## BO2N (space group Pmm2), sheet, 2 layers
PBE+D3(BJ) results
computed band gap: 0.00 eV

## zinc-blende InP (space group F-43m)
HSE06@PBE results
computed band gap: 1.32 eV
lab value: band gap 1.34 eV (zinc blende, 300 K)